DFT results

formula; symmetry; case; method; remark; lowest optical phonon frequency at Γ (imaginary shown as negative) [1/cm]
Sr2BiAsO2Te3; Cm; -; SevenNet-l3i5 (machine-learned potential); -; 40.51
Ca2LaBiO6; R-3; -; MACE-MPA-0+D3(BJ) (machine-learned potential); -; 120.7
Mo2SSe3; P3m1; -3% biaxial strain in the (0001) plane; GFN1-xTB (tight binding); doubtful: it relaxed to a cell whose proportions differ from the given one's by over 8%; 20.11
Ni2CoCuIn2; P3m1; -; MACE-MPA-0 (machine-learned potential); -; 91.17